Computed values

[DFT-PBEsol] PtPd2NiSi4 (Pm), at 4.5 GPa: near-Fermi-level density of states (DOS, window half-width ≈ 0.2 eV) = 0.255 states/eV per atom
[SCAN] RbSn2PCl6 (P4/mmm), +2.4% biaxial strain in the (100) plane: near-Fermi-level density of states (DOS, window half-width ≈ 0.2 eV) = 1.438 states/eV per atom
[DFT (r2SCAN)] TlLiOS (P4/nmm), on the lattice of LaLiOS (remark: doubtful): near-Fermi-level density of states (DOS, window half-width ≈ 0.2 eV) = 0.060 states/eV per atom
[LAK] Ti-Mo-Al compound TiMo6Al (Pm-3): near-Fermi-level density of states (DOS, window half-width ≈ 0.2 eV) = 0.691 states/eV per atom
[DFT-PBE] BaIn4Si3 (P4/mmm), +2.4% uniaxial strain along [100], other dimensions held: near-Fermi-level density of states (DOS, window half-width ≈ 0.2 eV) = 0.488 states/eV per atom, strain energy = 2.346 meV per atom, σ (uniaxial, tension positive) = 1.106 GPa
[PW91] LiVTe2 (R-3m): near-Fermi-level density of states (DOS, window half-width ≈ 0.2 eV) = 0.948 states/eV per atom, mean Fermi velocity ⟨vF⟩ = 1.157 10⁵ m/s, electron spin polarization in an energy window around EF = 94.73 %, highest spin magnetic moment among all atomic sites = 1.972 μ_B
[RPBE] Cu-Sn compound CuSn4 (Ccce), -2% biaxial strain in the (001) plane (remark: doubtful): near-Fermi-level density of states (DOS, window half-width ≈ 0.2 eV) = 0.446 states/eV per atom
[DFT-PBE] zinc germanium dinitride (Ima2): near-Fermi-level density of states (DOS, window half-width ≈ 0.2 eV) = 0.030 states/eV per atom
[r²SCAN+rVV10] Sr2RuSnO6 (strontium ruthenium tin oxide) (P4/mmm), at 5 GPa: near-Fermi-level density of states (DOS, window half-width ≈ 0.2 eV) = 0.186 states/eV per atom, electron spin polarization in an energy window around EF = -96.69 %, highest spin magnetic moment among all atomic sites = 1.438 μ_B
[DFT (LDA)] Mo-Ru compound MoRu (P-6m2): near-Fermi-level density of states (DOS, window half-width ≈ 0.2 eV) = 0.894 states/eV per atom, mean Fermi velocity ⟨vF⟩ = 5.133 10⁵ m/s
[DFT (r2SCAN)] Nb2CSi (R-3m): near-Fermi-level density of states (DOS, window half-width ≈ 0.2 eV) = 0.601 states/eV per atom, mean Fermi velocity ⟨vF⟩ = 4.684 10⁵ m/s
[PBE+SOC] rock-salt ZrC (Fm-3m): near-Fermi-level density of states (DOS, window half-width ≈ 0.2 eV) = 0.150 states/eV per atom, mean Fermi velocity ⟨vF⟩ = 5.407 10⁵ m/s